Computed values

monoclinic GeSc₃Te₂ (010) surface in C2/c, No. 15, thickness t = 18.1 Å; r²SCAN; density of states within about 0.2 eV of the Fermi level: 0.452 states/eV per atom
La5Ir2Sn in Fmmm; HISS; density of states within about 0.4 eV of the Fermi level: 0.765 states/eV per atom